Y3S2 [P-3m1] by r²SCAN -> density ρ 4.55 g cm⁻³, decomposition energy (negative if stable) 33 meV atom⁻¹, density of states at the Fermi level 0.58 per eV per atom
NbS2ICl [C2/m] by r²SCAN+rVV10 -> density ρ 4.16 g cm⁻³, decomposition energy (negative if stable) 116 meV atom⁻¹, cohesive energy 4.05 eV/atom
Cu3Te2Se [Pmm2] by r²SCAN+rVV10 -> density ρ 6.81 g cm⁻³, decomposition energy (negative if stable) 24 meV atom⁻¹, cohesive energy 3.44 eV/atom, density of states at the Fermi level 0.37 per eV per atom
Ca2ScAsO6 [R-3] by r²SCAN -> density ρ 4.38 g cm⁻³, decomposition energy (negative if stable) 46 meV atom⁻¹, cohesive energy 5.68 eV/atom
BaAg3Sb2 [P-3m1] by r²SCAN -> density ρ 7.47 g cm⁻³, decomposition energy (negative if stable) 81 meV atom⁻¹, cohesive energy 3.02 eV/atom, density of states at the Fermi level 0.53 per eV per atom
Ca5Sb2As6 [C2/m] by r²SCAN -> density ρ 4.21 g cm⁻³, cohesive energy 3.49 eV/atom
Li6BaAl2 [P-3m1] by r²SCAN -> density ρ 1.82 g cm⁻³, cohesive energy 2.13 eV/atom
Ti5N4H [R-3m] by r²SCAN -> density ρ 5.22 g cm⁻³, decomposition energy (negative if stable) 23 meV atom⁻¹, cohesive energy 6.16 eV/atom, density of states at the Fermi level 0.54 per eV per atom
KLi2CuF5 [Amm2] by r²SCAN -> density ρ 3.40 g cm⁻³, decomposition energy (negative if stable) 78 meV atom⁻¹, cohesive energy 4.03 eV/atom
SrSnN2 [R-3m] by r²SCAN -> density ρ 6.73 g cm⁻³, decomposition energy (negative if stable) 78 meV atom⁻¹
ordered Rb0.5Li1.5S [C2/m] by r²SCAN -> density ρ 2.28 g cm⁻³, decomposition energy (negative if stable) 41 meV atom⁻¹, cohesive energy 3.31 eV/atom
Na2PdC2 [P-3m1] by r²SCAN+rVV10 -> density ρ 3.33 g cm⁻³, decomposition energy (negative if stable) 43 meV atom⁻¹, cohesive energy 4.42 eV/atom
MgCoRhO4 [Imma] by r²SCAN -> density ρ 5.77 g cm⁻³, decomposition energy (negative if stable) 8 meV atom⁻¹, cohesive energy 4.98 eV/atom
AgNbS2 [P63/mmc] by r²SCAN+rVV10 -> density ρ 5.83 g cm⁻³, cohesive energy 4.97 eV/atom, density of states at the Fermi level 0.097 per eV per atom
LiSn2Se3 [C2/c] by r²SCAN+rVV10 -> density ρ 5.61 g cm⁻³, decomposition energy (negative if stable) 27 meV atom⁻¹, cohesive energy 3.46 eV/atom, density of states at the Fermi level 0.34 per eV per atom
Hf2SnB2 [R-3m] by r²SCAN -> density ρ 11.24 g cm⁻³, cohesive energy 6.40 eV/atom, density of states at the Fermi level 0.32 per eV per atom
CeCo12B6 [R-3m] by r²SCAN -> density ρ 8.11 g cm⁻³, decomposition energy (negative if stable) -8 meV atom⁻¹, cohesive energy 5.40 eV/atom, density of states at the Fermi level 0.47 per eV per atom
RbAlF4 [Ima2] by r²SCAN -> density ρ 3.58 g cm⁻³, decomposition energy (negative if stable) 8 meV atom⁻¹, cohesive energy 4.95 eV/atom
lithium aluminum disulfide [Pna21] by r²SCAN+rVV10 -> density ρ 2.07 g cm⁻³, decomposition energy (negative if stable) -77 meV atom⁻¹, cohesive energy 4.35 eV/atom
Nb2PtSe6 [C2/m] by r²SCAN+D4 -> density ρ 7.02 g cm⁻³, decomposition energy (negative if stable) 5 meV atom⁻¹, density of states at the Fermi level 0.17 per eV per atom
TaO(PO4) [C2/c] by PBEsol -> density ρ 5.35 g cm⁻³
calcium hydride fluoride [P-62m] by r²SCAN -> density ρ 2.69 g cm⁻³, decomposition energy (negative if stable) 48 meV atom⁻¹, cohesive energy 4.18 eV/atom
K4NaBi2 [R-3m] by r²SCAN+rVV10 -> density ρ 3.53 g cm⁻³, decomposition energy (negative if stable) 13 meV atom⁻¹, cohesive energy 1.92 eV/atom, density of states at the Fermi level 0.05 per eV per atom
Tl3InBrCl3 [R3m] by r²SCAN+rVV10 -> density ρ 6.75 g cm⁻³, decomposition energy (negative if stable) 28 meV atom⁻¹, cohesive energy 2.97 eV/atom